Relaxed structures from a DFT study of these cases:
- C on O's site with added H near the interface of amorphous SiO2 on β-Ga2O3(-201)
- C on O's site near the interface of amorphous SiO2 on β-Ga2O3(-201)

They can include metastable forms and reference structures, such as a clean host or a free molecule. Learned potentials proposed many of the starting structures, and made any amorphous part.

A periodic cell (CGa60O155Si33, charge +3, net moment 1 μB), relaxed in r2SCAN:
249
Lattice="10.5862 0 0 0.3246 10.5813 0 0 0 27.0751" pbc="T T T"
Ga 8.03 0.567 0.346
Ga 4.122 6.8 0.281
Ga 10.311 2.878 0.596
Ga 1.782 4.757 0.675
O 9.802 1.108 0.852
O 3.531 5.153 0.904
O 5.831 7.131 0.929
O 8.076 9.374 0.891
O 9.002 6.531 1.059
O 2.097 0.341 1.236
O 1.439 3.052 1.2
Ga 6.403 8.801 1.248
O 10.795 8.882 1.259
O 6.991 1.596 1.433
O 3.068 7.981 1.361
O 4.133 2.363 1.48
O 6.324 4.467 1.472
O 5.17 10.08 1.508
O 9.129 3.832 1.592
O 0.865 5.963 1.695
Ga 4.578 4.074 2.186
Ga 9.07 8.427 2.237
Ga 0.182 0.068 2.254
Ga 5.342 1.177 2.294
Ga 7.492 3.218 2.255
Ga 2.506 2.079 2.429
Ga 6.609 6.088 2.359
Ga 1.515 7.535 2.394
Ga 3.549 9.587 2.375
Ga 9.729 5.45 2.527
O 7.23 7.974 2.968
O 0.827 1.488 3.338
O 1.758 9.291 3.307
O 9.546 10.037 3.253
O 5.821 2.839 3.407
O 10.07 7.277 3.414
O 3.547 0.738 3.489
O 3.061 3.636 3.496
O 7.987 5.291 3.475
O 5.136 5.619 3.48
O 6.344 0.114 3.704
O 8.526 2.297 3.71
O 4.543 8.528 3.681
O 0.159 4.39 3.758
O 2.342 6.528 3.792
Ga 8.051 0.589 4.115
Ga 10.261 2.678 4.137
Ga 1.877 4.807 4.219
Ga 4.067 6.861 4.247
Ga 6.221 9.004 4.208
Ga 5.646 3.072 5.143
Ga 1.618 9.385 5.177
Ga 3.471 0.947 5.318
Ga 7.799 5.22 5.307
Ga 9.979 7.311 5.262
O 9.482 5.658 5.913
O 1.064 7.764 5.866
O 3.266 9.85 5.872
O 0.439 10.577 5.94
O 7.883 0.711 6.05
O 5.147 1.488 6.035
O 10.163 2.814 6.034
O 7.261 3.548 5.963
O 8.764 8.486 6.019
O 2.312 2.138 6.12
O 1.727 4.914 6.114
O 6.613 6.41 6.058
O 3.868 6.999 6.115
O 6.049 9.111 6.061
O 4.627 4.088 6.366
Ga 8.486 2.44 6.947
Ga 6.153 0.175 6.984
Ga 0.758 1.487 7.028
Ga 9.479 10.001 6.977
Ga 10.519 4.574 7.112
Ga 2.092 6.677 7.1
Ga 7.264 7.883 7.13
Ga 4.235 8.814 7.146
Ga 2.779 3.678 7.207
Ga 5.077 5.903 7.152
O 9.602 1.129 7.94
Ga 5.486 3.204 7.953
O 8.969 3.952 8.147
O 5.455 7.59 8.128
O 2.708 8.198 8.139
O 7.638 9.687 8.092
O 4.92 10.377 8.126
O 1.067 3.321 8.187
O 3.285 5.418 8.157
O 0.558 6.081 8.165
O 1.738 0.479 8.345
O 6.907 2.029 8.349
O 10.44 8.94 8.263
O 6.096 4.838 8.418
O 8.263 6.785 8.362
O 3.863 2.655 8.489
Ga 9.953 7.281 8.862
Ga 1.532 9.388 8.886
Ga 3.417 0.936 9.002
Ga 7.804 5.103 9.001
C 7.487 1.982 9.662
Ga 9.3 1.239 9.771
Ga 3.105 5.5 10.007
Ga 5.247 7.662 9.993
Ga 7.422 9.826 9.965
Ga 0.814 3.423 10.055
O 6.973 8.088 10.409
O 9.166 10.172 10.426
O 4.811 5.934 10.531
O 0.247 1.776 10.605
O 6.864 2.698 10.617
O 2.515 3.873 10.641
O 9.794 7.31 10.733
O 4.128 8.88 10.719
O 1.29 9.451 10.727
O 3.074 1.136 10.81
O 2.001 6.769 10.77
O 7.567 5.242 10.904
O 5.894 0.182 10.975
O 10.236 4.579 11.015
Ga 7.962 7.122 11.649
Ga 0.481 6.192 11.703
Ga 10.186 9.177 11.655
Ga 2.634 8.352 11.781
Ga 1.392 0.665 11.872
Ga 3.354 2.818 12.042
Ga 5.726 5.133 11.983
Ga 4.556 10.416 11.971
Ga 6.353 1.633 12.096
Ga 8.686 4.323 12.201
O 8.602 8.688 12.538
O 10.345 0.148 12.711
O 4.673 1.694 12.734
O 6.341 6.663 12.733
O 2.87 10.002 12.723
O 4.172 4.427 12.776
O 0.666 7.877 12.859
O 1.805 2.283 12.951
O 1.404 5.144 12.999
O 3.612 7.273 13.034
O 8.924 6.033 13.052
O 6.942 3.824 13.183
O 7.488 0.764 13.333
O 9.585 3.017 13.275
O 5.59 9.481 13.338
Ga 9.239 1.231 13.592
Ga 7.386 9.509 13.59
Ga 0.75 3.563 13.723
Ga 3.052 5.686 13.661
Ga 5.267 7.739 13.841
Si 8.362 6.675 14.535
Si 0.529 7.924 14.5
O 7.335 7.94 14.653
Si 6.935 3.958 14.878
O 0.847 9.428 14.973
O 1.611 6.863 15.061
O 9.74 7.319 15.115
O 7.756 5.323 15.234
O 0.611 4.224 15.415
O 9.296 0.597 15.491
O 7.608 2.595 15.487
O 5.438 4.043 15.486
O 4.738 7.231 15.483
O 3.055 5.137 15.612
Si 1.412 5.5 15.959
Si 0.522 10.505 16.122
O 1.16 1.203 16.296
Si 8.065 1.349 16.421
O 3.221 2.81 16.412
Si 4.126 4.135 16.424
Si 4.789 8.065 16.835
O 6.89 0.342 16.857
O 3.851 9.414 16.867
O 6.329 8.509 17.156
Si 2.119 2.061 17.333
O 0.883 5.935 17.381
O 0.399 9.664 17.461
O 8.934 1.77 17.682
O 4.407 4.633 17.929
Si 6.731 9.809 18.016
O 4.192 7.196 18.075
O 3.018 1.119 18.249
O 8.089 4.153 18.184
O 1.285 3.029 18.323
Si 3.778 10.165 18.323
O 9.094 6.449 18.713
O 6.428 6.122 18.786
Si 10.712 6.304 18.781
O 5.346 10.182 18.82
Si 8.466 2.75 18.888
Si 4.824 5.937 18.857
Si 0.931 9.275 18.966
O 7.978 9.541 19.01
Si 7.857 5.475 19.109
O 2.519 9.518 19.14
O 0.704 7.713 19.253
O 7.1 2.166 19.529
Si 0.633 3.494 19.758
O 0.518 5.107 19.774
O 9.734 2.846 19.871
O 10.493 10.149 19.872
Si 8.951 9.796 20.301
O 4.278 5.893 20.369
O 7.847 4.976 20.64
Si 6.891 1.569 21.04
O 1.463 3.079 21.052
O 7.993 0.41 21.155
O 5.393 0.993 21.2
O 9.092 8.532 21.302
O 3.265 10.341 21.729
Si 7.269 4.357 22.033
Si 4.37 5.604 21.987
O 7.306 2.74 22.062
Si 4.118 0.836 22.184
O 5.71 4.728 22.203
O 3.506 2.3 22.379
Si 2.313 3.364 22.402
O 3.007 4.822 22.399
O 0.881 8.809 22.531
Si 9.825 8.645 22.757
Si 2.151 9.8 22.839
O 4.52 6.904 22.95
O 8.255 4.92 23.171
O 1.177 0.584 23.388
O 9.264 9.991 23.485
O 4.681 0.384 23.628
O 9.343 7.334 23.578
O 1.366 3.137 23.728
O 3.077 9.192 24.015
Si 8.275 6.223 24.126
O 6.749 6.679 24.261
Si 0.854 1.76 24.416
Si 5.218 7.152 24.424
O 9.858 1.617 24.743
Si 4.41 9.889 24.657
Si 8.966 0.233 24.868
O 5.463 8.71 24.866
O 8.729 5.792 25.606
O 4.288 6.528 25.583
O 7.64 0.68 25.653
O 1.56 1.506 25.885
O 9.926 9.708 25.909
O 3.723 0.028 26.072
O 0.263 7.228 26.308
O 1.816 9.413 26.33
Si 2.235 0.232 26.654
O 0.153 4.621 26.703
Si 9.81 6.038 26.746
Si 0.39 8.788 26.668

A periodic cell (CGa60O155Si33, charge -1, net moment 1 μB), relaxed in r2SCAN:
249
Lattice="10.5862 0 0 0.3246 10.5813 0 0 0 27.0751" pbc="T T T"
Ga 4.082 6.868 0.341
Ga 7.981 0.618 0.365
Ga 10.256 2.914 0.657
Ga 1.749 4.789 0.706
O 9.771 1.13 0.827
O 3.501 5.19 0.863
O 5.814 7.207 0.917
O 8.034 9.422 0.898
O 1.424 3.047 1.115
O 8.953 6.562 1.059
O 2.058 0.352 1.215
Ga 6.363 8.872 1.347
O 10.745 8.911 1.265
O 6.929 1.67 1.401
O 3.014 8.033 1.398
O 4.108 2.406 1.481
O 6.286 4.502 1.462
O 5.118 10.145 1.522
O 9.057 3.89 1.574
O 0.816 6.012 1.686
Ga 4.55 4.114 2.228
Ga 0.14 0.105 2.282
Ga 5.309 1.24 2.347
Ga 7.433 3.26 2.312
Ga 6.579 6.13 2.335
Ga 9.022 8.49 2.278
Ga 2.466 2.12 2.413
Ga 1.455 7.576 2.45
Ga 3.511 9.64 2.431
Ga 9.679 5.49 2.551
O 7.197 8.026 2.985
O 0.775 1.555 3.307
O 1.693 9.349 3.332
O 9.513 10.084 3.263
O 2.97 3.703 3.405
O 5.07 5.705 3.388
O 10.036 7.319 3.417
O 3.474 0.772 3.465
O 5.775 2.898 3.459
O 7.944 5.339 3.455
O 6.363 0.119 3.631
O 8.527 2.296 3.647
O 10.714 4.396 3.723
O 4.54 8.562 3.669
O 2.317 6.552 3.779
Ga 8.025 0.63 4.19
Ga 10.217 2.705 4.218
Ga 1.834 4.842 4.244
Ga 4.037 6.9 4.268
Ga 6.193 9.068 4.277
Ga 1.517 9.47 5.235
Ga 3.389 0.975 5.316
Ga 5.579 3.116 5.271
Ga 7.755 5.264 5.307
Ga 9.912 7.375 5.294
O 1.02 7.804 5.83
O 3.201 9.87 5.839
O 5.077 1.441 5.868
O 7.268 3.587 5.861
O 9.452 5.693 5.873
O 0.024 0.094 5.991
O 6.557 6.473 5.997
O 8.694 8.574 5.967
O 7.864 0.766 6.059
O 2.221 2.186 6.058
O 10.066 2.854 6.077
O 4.415 4.297 6.064
O 1.655 4.956 6.097
O 3.826 7.07 6.102
O 5.991 9.209 6.089
Ga 6.074 0.408 7.139
Ga 0.666 1.605 7.099
Ga 8.281 2.504 7.107
Ga 2.861 3.708 7.105
Ga 10.477 4.593 7.114
Ga 5.029 5.841 7.088
Ga 2.058 6.711 7.085
Ga 7.178 7.977 7.104
Ga 4.213 8.845 7.128
Ga 9.365 10.1 7.055
O 9.486 1.253 8.102
O 1.073 3.351 8.143
O 8.911 4.021 8.144
O 3.255 5.449 8.103
O 0.514 6.13 8.122
O 5.425 7.586 8.088
O 2.667 8.237 8.112
O 7.595 9.728 8.081
O 4.835 10.4 8.113
O 6.729 1.939 8.167
O 10.425 8.966 8.174
O 1.704 0.517 8.294
O 3.885 2.651 8.348
O 6.079 4.785 8.297
O 8.239 6.864 8.258
Ga 9.915 7.335 8.828
Ga 1.489 9.438 8.849
Ga 5.548 3.144 8.936
Ga 7.75 5.216 8.926
Ga 3.364 0.985 8.985
Ga 9.337 1.338 9.998
Ga 0.914 3.435 10.027
Ga 3.098 5.55 9.955
Ga 5.253 7.698 9.959
Ga 7.455 9.842 9.978
O 9.227 10.15 10.294
O 6.979 8.118 10.369
O 0.481 1.739 10.535
O 4.778 6.007 10.484
O 2.596 3.904 10.59
O 9.783 7.364 10.68
O 4.194 8.976 10.671
O 1.304 9.445 10.683
O 3.196 1.187 10.795
O 5.483 3.338 10.797
O 10.287 4.612 10.817
O 7.587 5.314 10.778
O 1.997 6.783 10.755
O 5.992 0.377 10.858
C 8.245 2.269 11.334
Ga 0.407 6.196 11.617
Ga 7.916 7.109 11.647
Ga 10.192 9.191 11.638
Ga 2.668 8.442 11.678
Ga 1.458 0.733 11.912
Ga 6.359 1.992 11.873
Ga 8.704 4.134 11.904
Ga 5.697 4.996 11.88
Ga 3.526 2.834 11.986
Ga 4.695 10.484 11.992
O 8.565 8.744 12.464
O 6.301 6.592 12.62
O 10.35 0.169 12.666
O 2.943 10.055 12.673
O 4.802 1.649 12.794
O 0.706 7.859 12.813
O 1.932 2.315 12.913
O 4.09 4.491 12.854
O 1.278 5.117 12.899
O 8.946 5.978 12.92
O 3.595 7.374 12.942
Ga 8.993 1.33 13.051
O 6.82 3.868 13.22
O 5.729 9.423 13.265
O 9.636 3.07 13.362
Ga 2.91 5.785 13.368
Ga 0.798 3.504 13.711
Ga 5.294 7.69 13.712
Ga 7.504 9.443 13.787
O 7.697 0.566 14.177
Si 8.492 6.548 14.451
Si 0.676 7.807 14.45
O 7.444 7.782 14.619
Si 6.968 3.938 14.872
O 1.777 6.66 14.927
O 9.883 7.191 15.03
O 1.087 9.251 15.001
O 7.904 5.245 15.21
O 0.903 4.09 15.428
O 4.779 7.215 15.373
O 7.641 2.607 15.48
O 5.532 4.12 15.631
O 9.556 0.401 15.666
Si 8.097 1.122 16.047
Si 1.576 5.408 16.023
Si 0.71 10.37 16.119
O 3.158 5.16 16.208
O 1.437 1.02 16.292
O 3.479 2.677 16.535
Si 4.278 4.075 16.635
O 6.926 0.113 16.666
Si 4.879 7.933 16.776
O 3.967 9.299 16.89
O 6.421 8.314 17.157
Si 2.306 1.912 17.337
O 0.751 6.007 17.252
O 8.692 1.662 17.519
O 0.702 9.492 17.47
Si 6.861 9.683 17.894
O 4.29 7.019 17.996
O 8.035 4.162 18.173
O 4.69 4.434 18.176
O 1.406 2.882 18.285
Si 3.927 10.028 18.349
O 3.115 0.97 18.355
Si 8.371 2.663 18.693
Si 10.742 6.25 18.732
O 9.131 6.427 18.796
O 5.513 10.062 18.79
Si 4.923 5.869 18.921
O 8.13 9.47 18.902
O 6.505 6.175 19.025
Si 1.124 9.127 18.978
Si 7.913 5.43 19.172
O 2.72 9.319 19.214
O 0.823 7.581 19.32
O 7.041 2.178 19.518
O 9.704 2.731 19.635
Si 0.605 3.362 19.622
O 0.557 4.977 19.622
O 10.655 10.027 19.853
Si 9.074 9.755 20.194
O 4.258 5.938 20.394
O 7.974 4.875 20.694
O 8.128 0.41 21.013
Si 6.946 1.501 20.988
O 1.318 3.012 21.021
O 5.498 0.816 21.269
O 9.111 8.528 21.266
O 3.309 10.218 21.728
Si 7.294 4.271 22.033
Si 4.371 5.543 21.966
Si 4.129 0.771 22.13
O 3.499 2.238 22.082
O 7.308 2.651 22.073
O 5.729 4.678 22.146
Si 2.293 3.279 22.276
O 3.01 4.727 22.331
O 0.865 8.74 22.555
Si 9.794 8.62 22.737
Si 2.148 9.73 22.816
O 4.476 6.812 22.972
O 8.214 4.841 23.23
O 1.169 0.54 23.281
O 9.271 7.302 23.534
O 9.238 9.966 23.478
O 4.516 0.507 23.682
O 1.447 3.049 23.669
O 3.045 9.159 24.032
Si 8.236 6.182 24.134
O 6.703 6.615 24.276
Si 0.9 1.688 24.361
Si 5.196 7.164 24.408
O 5.511 8.753 24.639
Si 4.383 9.882 24.638
O 9.904 1.574 24.7
Si 8.968 0.223 24.863
O 7.657 0.716 25.641
O 8.702 5.802 25.617
O 4.257 6.689 25.619
O 1.647 1.416 25.791
O 9.905 9.694 25.895
O 4.064 10.466 26.117
O 10.803 7.236 26.305
O 1.785 9.377 26.33
Si 2.242 0.171 26.661
O 10.702 4.646 26.715
Si 0.352 8.786 26.691
Si 9.773 6.05 26.775

A periodic cell (CGa60O155Si33, charge -1, net moment 1 μB), relaxed in r2SCAN:
249
Lattice="10.5862 0 0 0.3246 10.5813 0 0 0 27.0751" pbc="T T T"
Ga 4.107 6.856 0.326
Ga 8.003 0.602 0.39
Ga 10.277 2.894 0.66
Ga 1.773 4.77 0.697
O 9.798 1.108 0.832
O 3.529 5.172 0.831
O 5.839 7.186 0.903
O 8.057 9.399 0.893
O 1.447 3.029 1.106
O 8.975 6.542 1.051
O 2.079 0.332 1.221
Ga 6.386 8.85 1.35
O 10.769 8.892 1.26
O 6.947 1.654 1.411
O 3.038 8.015 1.386
O 4.13 2.383 1.477
O 6.309 4.479 1.456
O 5.141 10.122 1.52
O 9.076 3.872 1.567
O 0.839 5.996 1.67
Ga 4.574 4.093 2.222
Ga 0.169 0.079 2.288
Ga 7.455 3.245 2.321
Ga 6.602 6.107 2.328
Ga 9.048 8.463 2.275
Ga 5.328 1.218 2.355
Ga 2.49 2.1 2.411
Ga 1.486 7.55 2.446
Ga 3.54 9.613 2.436
Ga 9.705 5.468 2.547
O 7.223 7.996 2.977
O 0.804 1.534 3.302
O 1.722 9.319 3.329
O 9.537 10.058 3.254
O 2.993 3.686 3.391
O 7.967 5.308 3.448
O 5.092 5.682 3.376
O 10.063 7.291 3.411
O 3.503 0.748 3.463
O 5.796 2.876 3.461
O 6.39 0.086 3.622
O 8.557 2.269 3.638
O 0.16 4.372 3.709
O 4.57 8.528 3.663
O 2.348 6.523 3.771
Ga 8.051 0.604 4.183
Ga 10.245 2.683 4.211
Ga 1.863 4.816 4.25
Ga 4.066 6.87 4.275
Ga 6.221 9.038 4.277
Ga 1.553 9.426 5.238
Ga 3.421 0.937 5.318
Ga 5.606 3.082 5.279
Ga 7.785 5.231 5.304
Ga 9.945 7.337 5.293
O 7.302 3.549 5.849
O 1.054 7.76 5.827
O 3.239 9.828 5.83
O 5.112 1.399 5.859
O 9.486 5.652 5.862
O 0.058 0.052 5.976
O 7.894 0.726 6.045
O 6.585 6.429 6.003
O 8.723 8.534 5.958
O 2.26 2.15 6.061
O 10.106 2.822 6.066
O 4.441 4.263 6.066
O 1.692 4.918 6.099
O 3.858 7.029 6.106
O 6.02 9.166 6.086
Ga 9.399 10.057 7.041
Ga 6.104 0.37 7.136
Ga 0.702 1.563 7.088
Ga 8.312 2.466 7.091
Ga 2.901 3.668 7.124
Ga 10.516 4.553 7.11
Ga 5.06 5.794 7.106
Ga 2.092 6.67 7.094
Ga 7.209 7.937 7.104
Ga 4.244 8.801 7.132
O 9.524 1.208 8.061
O 1.115 3.312 8.146
O 8.951 3.981 8.132
O 3.288 5.412 8.121
O 0.546 6.089 8.114
O 5.456 7.543 8.095
O 2.692 8.203 8.105
O 7.625 9.686 8.07
O 4.864 10.358 8.108
O 6.768 1.895 8.152
O 10.45 8.931 8.182
O 1.734 0.475 8.284
O 6.111 4.72 8.3
O 8.274 6.827 8.25
O 3.935 2.607 8.357
Ga 9.953 7.29 8.832
Ga 7.781 5.173 8.903
Ga 1.519 9.399 8.858
Ga 3.392 0.945 8.978
Ga 5.601 3.079 8.987
Ga 9.326 1.345 9.936
Ga 0.973 3.391 10.036
Ga 3.15 5.51 9.986
Ga 5.285 7.651 9.972
Ga 7.462 9.814 9.962
O 9.224 10.156 10.304
O 7.009 8.084 10.378
O 0.479 1.709 10.526
O 4.837 5.952 10.492
O 2.651 3.862 10.605
O 9.84 7.311 10.678
O 4.194 8.905 10.678
O 1.332 9.407 10.687
O 5.978 0.319 10.834
O 3.185 1.134 10.785
O 5.546 3.254 10.836
O 7.653 5.29 10.752
O 2.05 6.764 10.758
O 10.413 4.602 10.879
C 8.249 2.35 11.198
Ga 7.972 7.041 11.609
Ga 10.217 9.171 11.597
Ga 0.51 6.184 11.671
Ga 2.699 8.373 11.728
Ga 1.482 0.702 11.896
Ga 8.802 4.113 11.862
Ga 5.752 4.902 11.875
Ga 6.462 1.817 11.997
Ga 3.583 2.787 11.995
Ga 4.683 10.44 11.954
O 8.636 8.648 12.457
O 10.365 0.162 12.64
O 6.355 6.497 12.636
O 2.941 10.007 12.681
O 4.792 1.572 12.791
O 0.701 7.857 12.822
O 1.949 2.302 12.916
O 4.167 4.417 12.866
O 8.956 5.925 12.939
Ga 9.065 1.379 12.955
O 1.39 5.152 13.02
O 3.627 7.29 13.013
O 6.841 3.753 13.25
O 5.694 9.361 13.203
O 9.682 3.069 13.375
O 7.48 0.681 13.543
Ga 3.062 5.686 13.574
Ga 7.479 9.471 13.593
Ga 0.835 3.511 13.725
Ga 5.36 7.632 13.718
Si 8.412 6.547 14.416
Si 0.556 7.873 14.451
O 7.384 7.821 14.557
Si 6.949 3.895 14.87
O 0.865 9.37 14.948
O 9.78 7.21 15.034
O 1.663 6.851 15.058
O 7.802 5.257 15.212
O 4.803 7.247 15.41
O 0.747 4.168 15.45
O 7.64 2.574 15.551
O 5.493 4 15.62
O 9.25 0.377 15.653
O 3.126 5.159 15.713
Si 1.488 5.487 15.951
Si 0.478 10.427 16.099
O 1.134 1.133 16.308
Si 8.076 1.265 16.375
O 3.221 2.775 16.469
Si 4.145 4.097 16.467
Si 4.826 8.041 16.765
O 6.823 0.357 16.89
O 3.885 9.39 16.853
O 6.35 8.484 17.169
Si 2.084 2.001 17.315
O 0.9 5.944 17.366
O 0.517 9.535 17.44
O 8.86 1.709 17.719
O 4.411 4.568 18.008
O 4.21 7.152 17.998
Si 6.725 9.808 18.003
O 8.056 4.149 18.181
O 2.96 1.05 18.266
O 1.247 2.952 18.338
Si 3.786 10.114 18.311
Si 10.716 6.278 18.745
O 9.095 6.444 18.694
Si 4.822 5.922 18.828
O 6.427 6.13 18.817
O 5.342 10.152 18.842
Si 8.399 2.728 18.857
Si 0.988 9.196 18.945
O 7.975 9.547 19.018
Si 7.859 5.475 19.092
O 2.578 9.411 19.167
O 0.715 7.654 19.312
O 7.025 2.212 19.563
Si 0.564 3.453 19.728
O 0.479 5.065 19.739
O 10.549 10.103 19.836
O 9.659 2.835 19.864
Si 8.995 9.814 20.256
O 4.268 5.939 20.35
O 7.869 4.992 20.64
O 8.111 0.479 21.1
Si 6.93 1.565 21.055
O 1.347 3.08 21.072
O 5.493 0.869 21.307
O 9.079 8.575 21.303
O 3.306 10.289 21.716
Si 4.368 5.606 21.946
Si 7.277 4.367 22.015
O 3.524 2.316 22.109
O 7.308 2.748 22.086
Si 4.117 0.833 22.155
O 5.711 4.732 22.166
Si 2.316 3.348 22.329
O 3.008 4.808 22.348
O 0.87 8.8 22.529
Si 9.806 8.675 22.756
Si 2.15 9.788 22.808
O 4.5 6.888 22.929
O 8.247 4.937 23.166
O 1.175 0.599 23.277
O 9.268 10.028 23.49
O 9.303 7.364 23.567
O 4.492 0.566 23.706
O 1.481 3.096 23.721
O 3.048 9.202 24.014
Si 8.261 6.234 24.134
O 6.723 6.655 24.266
Si 0.929 1.721 24.392
Si 5.216 7.209 24.382
O 5.531 8.799 24.59
Si 4.388 9.91 24.636
O 9.938 1.608 24.748
Si 9 0.252 24.893
O 8.724 5.801 25.601
O 4.279 6.732 25.59
O 7.685 0.733 25.665
O 1.693 1.412 25.8
O 9.931 9.692 25.892
O 4.088 10.448 26.131
O 0.233 7.228 26.294
O 1.804 9.37 26.324
Si 2.265 0.157 26.673
O 10.721 4.632 26.704
Si 0.372 8.776 26.69
Si 9.796 6.036 26.769
